Calculated properties

compound & symmetry & system & method & result \\
\hline
hexagonal Li$_5$B$_2$H$_2$ & P$\bar{6}$m2 & - & r²SCAN & E$_f$ -0.2 eV per atom \\
orthorhombic HfClF$_3$ & Cmcm & - & r2SCAN, of the electrons alone, at long wavelengths & optical birefringence 0.168; refractive index n 1.627 \\
trigonal Hg$_3$In$_2$Se$_6$ & P31m & - & optB86b-vdW & E$_f$ -0.3 eV per atom \\
tetragonal CdAs$_2$ & I4$_1$22 & - & HSE06 with spin-orbit coupling & E$_g$,dir − E$_g$ (HSE06+SOC) 0.57 eV; HSE06 band gap reduction due to spin-orbit coupling 0.00 eV \\
orthorhombic Au$_2$SO$_4$ & C222 & - & r²SCAN & E$_f$ -0.7 eV per atom \\
NaLiAg2Te2 & Pmn21 & - & r2SCAN+rVV10 & net spin moment 0.0 Bohr magnetons per atom \\
rhombohedral Pd$_3$Sn$_2$Se$_2$ & R$\bar{3}$m & wavelength: 633, thickness: 10 & PBEsol & CIELAB chroma 3; planar-surface α$_s$ 45 %; visible light transmittance of a film 10 nm thick 24 %; spectral width of the hyperbolic region 0.00 eV; ΔR between polarizations at 633 nm 1 points; average 400–700 nm optical absorption per particle volume for a small spherical nanoparticle in water 13.9 μm² per μm³ \\
NbSe2Br2 & C2/m & - & rVV10 & net spin moment 0.0 Bohr magnetons per atom \\
cubic Rb$_4$(N$_3$)$_3$I & Im$\bar{3}$ & - & HSE06 & calculated band gap 5.3 eV \\
rhombohedral Y(NH$_2$)$_3$ & R3c & - & HSE06 & calculated band gap 4.0 eV \\
SrP2 & P21/c & - & DD-r2SCANH with spin-orbit coupling & excess of the smallest direct bandgap over the fundamental bandgap at the DD-r2SCANH level 0.26 eV \\
Sc3Cd3CN & P3m1 & - & r2SCAN+rVV10 & E$_f$ -0.8 eV per atom \\